DFT results

* dissociative attachment process e + CoCl2 → Cl⁻ + CoCl in the gas phase: ωB97M-V//ωB97X-D3(BJ) (remark: not checked against measurements) thermochemical threshold energy at 0 K 0.57 eV